r²SCAN+SOC predicts that cubic Cd4Be3Si3O12Se (P-43n, cubic) has a spin splitting of the valence band of 0.00 meV and a magnitude of the conduction-band spin splitting of 0.00 meV.

r²SCAN gives orthorhombic NbWMo4 (Cmmm, orthorhombic) a (ρλ)_max (worst transport axis) of 9.17 ×10⁻¹⁶ Ω m².

r²SCAN+rVV10 gives triclinic C7H3Cl2NO4 (P-1, triclinic) a hull distance of 394 meV per atom, an E_coh per atom of 5.00 eV atom⁻¹ and a density ρ of 1.87 g/cm³.

r²SCAN+U predicts that trigonal Sr3Ta2VO9 (P-3m1, trigonal) has an incompressibility of 160 GPa.

r²SCAN+U predicts that triclinic La4MgMo2O12 (P-1, triclinic) has an elastic tensor component C24 of -10.8 GPa, an elastic tensor component C25 of 9.8 GPa, an elastic tensor component C26 of -2.3 GPa, an elastic tensor component C34 of -2.3 GPa, an elastic tensor component C35 of 5.2 GPa and an elastic tensor component C36 of -0.7 GPa.

r²SCAN+U gives RbKUF6 (P-31c) a calculated bandgap of 2.25 eV.

r²SCAN predicts that monoclinic PtRhO4 (P2/m, monoclinic) has an imaginary dielectric function ε2 (interband only) at 0.5 eV of 10, an imaginary dielectric function ε2 (interband only) at 0.75 eV of 7.7, an imaginary dielectric function ε2 (interband only) at 1 eV of 9.5, an imaginary dielectric function ε2 (interband only) at 1.25 eV of 8.2, an imaginary dielectric function ε2 (interband only) at 1.5 eV of 6.7 and an imaginary dielectric function ε2 (interband only) at 2 eV of 4.9.

r²SCAN predicts that tetragonal Rh3IrZn2 (P4/mmm, tetragonal) has an elastic tensor component C11 of 384 GPa, an elastic tensor component C12 of 125 GPa, an elastic tensor component C13 of 203 GPa, an elastic tensor component C33 of 228 GPa, an elastic tensor component C44 of 141 GPa and an elastic tensor component C66 of 110 GPa.

r²SCAN shifted to the HSE06 gap gives monoclinic La4Cu2ZnMoO12 (C2/m, monoclinic) a threshold energy for direct absorption of 1 per micrometer of 3.42 eV, a calculated energy difference ΔE (absorption onset minus band gap) of 0.02 eV, a threshold energy for direct absorption of 10 per micrometer of 3.49 eV, an optical absorption coefficient for vertical transitions at a wavelength of 589 nm of 0.00 per μm and a photovoltaic efficiency limit of a 0.5 μm film from direct optical transitions of 1.5 %.

r²SCAN gives orthorhombic La2NiIr2 (Immm, orthorhombic) an elastic tensor component C44 of 9.1 GPa, an elastic tensor component C55 of 11.5 GPa and an elastic tensor component C66 of 34.5 GPa.

r²SCAN predicts that Sc6C2O3N (C2/m) has an incompressibility of 184 GPa.

r²SCAN+U predicts that triclinic Fe3TiO6 (P1, triclinic) has a heat of formation of -2.13 eV atom⁻¹.

r²SCAN predicts that orthorhombic Sc2Al3 (Fdd2, orthorhombic) (remark: metallic, and in good metals electrons carry most of the heat) has a B/G of 1.71, a longitudinal wave velocity of 7.07 km/s, a transverse elastic wave velocity vt of 4.05 km/s, an average sound velocity of 4.50 km/s, a Debye temperature θD of 501 K and a minimum phonon thermal conductivity of 1.2 W/(m·K).

r²SCAN predicts that trigonal BaGaTeO6 (P-31c, trigonal) has a (ρλ)_max (worst transport axis) of 69.0 ×10⁻¹⁶ Ω m² and a spin polarization P of the electric current of -100 %.

HSE06 gives cubic Ba6ThO8 (Fm-3m, cubic) a calculated smallest direct band-gap energy Eg,dir of 4.09 eV, a calculated band gap including spin-orbit coupling of 3.86 eV and a calculated SOC-corrected minimum direct gap of 3.86 eV.

r²SCAN predicts that rhombohedral Ti2InN (R-3m, rhombohedral) has a V/N of 14.3 Å^3/atom.